crystal & symmetry & method & volume per atom [Å³/atom] \\
\hline
As2 Ba1 Hf1 & P6$_3$/mmc & PBEsol & 25.6 \\
S3 Se1 Sn7 Te3 & R3m & SevenNet-0 (machine-learned potential) & 29.1 \\